{"compound": "Ge4Sn4Se3STe4", "space_group": "Pm", "method": "r2SCAN", "remark": "doubtful: it includes the strain energy of another functional's geometry", "energy of mixing from GeSnSTe and GeSnSeTe in the R3m structure [meV/atom]": 0.954}